* Tm<sub>3</sub>N<sub>2</sub> (space group R-3m): r2SCAN+D4 (remark: 4f moments left out; the magnetic order is undecided) magnetic moment per atom 0.03 μB per atom
* tellurium (space group I4/mmm): r2SCAN+D4 calculated electronic band gap 0.00 eV [experiment: Te (hexagonal, P3121): band gap 0.33 eV]
* strontium zinc oxide (space group Pnma): r2SCAN density ρ 5.59 g/cm3, decomposition energy (negative if stable) -13 meV atom⁻¹, E<sub>coh</sub> 4.56 eV/atom
* CsSn<sub>4</sub>S<sub>8</sub> (space group R-3m): r2SCAN+rVV10 magnetic moment per atom 0.00 μB per atom
* Dy<sub>2</sub>TeS<sub>2</sub> (space group Pnma): r2SCAN density ρ 7.10 g/cm3, decomposition energy (negative if stable) 72 meV atom⁻¹
* orthorhombic perovskite CaVO<sub>3</sub>: r2SCAN+U OH adsorption free energy -0.40 eV, overpotential for the oxygen evolution reaction (OER) 1.87 V, ΔG(OH* → O*) 0.00 eV, unsigned offset of the step free energy ΔG(OH → O) from 1.6 eV 1.60 eV
* orthorhombic LaYO3 (space group Pnma): HSE06 with spin-orbit coupling where it matters, over all directions electron band mass 2.40 m0
* Co<sub>17</sub>Ni<sub>12</sub> (space group I-43m): r2SCAN magnetic moment per atom 1.38 μB per atom
* Li<sub>18</sub>AuTa<sub>17</sub>O<sub>36</sub> (space group P3m1): r2SCAN density ρ 9.53 g/cm3, decomposition energy (negative if stable) 86 meV atom⁻¹, E<sub>coh</sub> 6.24 eV/atom
* Rh<sub>2</sub>HfSn (space group I4/mmm): r2SCAN shear modulus μ 73 GPa, Young modulus 195 GPa
* CoGa<sub>15</sub>Si<sub>16</sub>O<sub>48</sub> (space group P31m): r2SCAN calculated electronic band gap 0.91 eV
* ReRu<sub>3</sub> (0001) surface (space group P6<sub>3</sub>/mmc): r2SCAN work function 4.87 eV